Task: estimate the r2SCAN+rVV10 result for orthorhombic NaRb2I3 (space group Immm, No. 71).
Answer: energy above the ground-state hull 28 meV/atom, cohesive energy (E_coh) 2.80 eV/atom, density ρ 3.68 g cm⁻³ and ΔE_f with SOC -1.589 eV/atom

Task: estimate the r2SCAN+rVV10 result for monoclinic BeNa4Br6 (space group Cc, No. 9).
Answer: energy above the ground-state hull 54 meV/atom, cohesive energy (E_coh) 3.14 eV/atom and density ρ 3.02 g cm⁻³